DFT results

According to RPBE//r2SCAN+rVV10, the reaction O-SiH2(NEt2)* + O3 → O-SiH2(NEtCHMe-OOOH)* (oxidant's insertion; following O-H* + SiH2(NEt2)2 → O-SiH2(NEt2)* + HNEt2; the grafted Si is bonded to one O of the surface) on SiO2(101) surface (α-cristobalite) bearing 4.9 OH/nm² as single silanols (1.63 nm² supercell) (remark: not checked against measurements; an electron probably moves on adsorption; the surface has already gained unpaired spins) has an adsorption energy before reaction (negative if bound) of -0.03 eV.